First-principles data

[RPBE ΔSCF on r²SCAN+rVV10 geometries] bare Co(0001) slab, surface Co atom (bonded to 9 Co, and to Cl of the adsorbate; 0.1 Å above the adsorbate-free surface's top heavy atom; one of 4 alike) beside intact adsorbed TaCl5, adsorbed at an areal density of 1.19/nm² (remark: its lab check passed, but had no case like this; its calibration, in a metal, may not carry over; about the mean of a spin-split line): Co 2p3/2 core-level binding energy relative to EF (calibrated against one experimental peak) = 778.07 eV